Compound, Symmetry, System, Method, Remark, Result
diamond cubic Si, -, "complex formed by a vanadium interstitial defect and Au at a substitutional site, charge +1, spin 1/2, about C2v symmetry, nucleus: V with 9 Si at 2.43 to 2.77 Å and 1 Au at 2.75 Å, part of the defect and with the most spin", HSE06 hybrid DFT, "transition-metal guests' couplings missed their lab check; the ground state is unsure; may be spin-contaminated; the orbital term is left out, and may be large", isotropic ⁵¹V hyperfine coupling constant -170 MHz; ⁵¹V anisotropic hyperfine coupling constant b (A∥ = A_iso + 2b) 18.6 MHz
amorphous W39Si23N38 with one added Pt atom, -, "inserted into the largest voids, then relaxed, average over sites", r2SCAN meta-GGA, not checked against measurements; a learned potential made the glass, heat of solution relative to bulk Pt 0.16 eV
"H2O2-mediated cleavage of the Ti–N bond in aqueous solution (O–O bond preserved, oxidised titanium nitride surface modelled as a Ti(OH)3-NHTi(OH)3 cluster)", -, "3 additional explicit waters, etchant concentration 1 mol/L, via initial coordination of the entering group to the metal", PBE0-D3(BJ)/SMD//B3LYP-D4, "this method missed its lab check; the metal has fewer neighbors than in many solids, so may react far more easily than its film; the metal may hold too few waters; ωB97M-V's barriers on metals are below measured ones; forms with a further bridge, which can be much lower, were left out", "effective activation Gibbs energy at 25 °C (maximum rise above the lowest preceding minimum, reactants included) 32.2 kJ mol⁻¹; log10 of the per-bond transition state theory rate in s⁻¹ at 25 °C in 1 M etchant 7.2"
cubic Y2O3, -, "Ge–F complex (Ge(Y)–F(O)), charge -1, spin 1/2, on the Y site with 6 O at a mean 2.28 Å, about C1 symmetry, nucleus: Y with 6 O at 2.28 to 2.32 Å, 3.29 Å from the atom with the most spin", HSE06 hybrid DFT, the isotropic part lacks core polarization, isotropic HFCC of ⁸⁹Y 0.14 MHz; Y-89 axial HFCC b (A∥ = a_iso + 2b) -0.77 MHz
orthorhombic HfO2, "Pca2_1, #29", "vacancy–Ti complex (V(O)–Ti(Hf)), charge -2, spin 1, on the O site with 4 Hf at a mean 2.18 Å, about C1 symmetry, nucleus: Hf with 6 O at 2.06 to 2.22 Å, 3.21 Å from the atom with the most spin", r2SCAN on HSE06 geometries, the electron may be partly the host's own, spin-up minus spin-down electron count in the atom's Voronoi cell 0.042 electrons
CoSi, P213, "N migration by the interstitial mechanism, at the highest saddle for diffusion in three dimensions, N next to 3 Si and 3 Co", r2SCAN meta-GGA, -, shortest N-Si interatomic distance 1.74 Å; shortest N-Co interatomic distance 1.84 Å; distance from N to the nearest ideal Si lattice site 1.46 Å; N hop length 1.43 Å
tetragonal HfSiO4, "I4_1/amd, #141", "Ti–P complex (Ti(Hf)–P(Si)), charge 0, spin 1/2, about C2v symmetry, nucleus: Si with 4 O at 1.63 Å, 3.5 Å from the atom with the most spin, mean of 2 alike", DD-PBE0 on HSE06 geometries, the isotropic part lacks core polarization, isotropic hyperfine constant a(²⁹Si) -4.32 MHz; axial component b of the ²⁹Si hyperfine tensor (A∥ = a + 2b) -0.59 MHz
"O_i defect in amorphous In-Ga-Zn oxide, cation ratio In:Ga:Zn = 4:2:3", -, averaged across sites, HISS + transition-state theory with r2SCAN prefactors, a learned potential made the glass; not checked against measurements; it may sooner change its charge at some sites; a lower hop is often missed, "log10 of the lowest-barrier jump rate of the surplus oxide ion, s⁻¹, charge state -2, T = 100 °C 3.5; log10 of the lowest-barrier jump rate of the surplus oxide ion, s⁻¹, charge state -2, T = 250 °C 6.2; log10 of the lowest-barrier jump rate of the surplus oxide ion, s⁻¹, charge state -2, T = 400 °C 7.7"